DFT results

Formula; Symmetry; Case; Method; Remark; Result
ordered Mg0.75Zn0.25O(100) surface; I4/mmm; 8.5 Å film; DFT-LDA; doubtful: it includes the strain energy of another functional's geometry; E_surf 1.35 J/m^2
Ga2NbSbO8; Cm; -; HSE06@PBE; -; "theoretical maximum bandgap in the neighbourhood of the Fermi energy 4.238 eV; theoretical HOMO-LUMO gap 4.238 eV"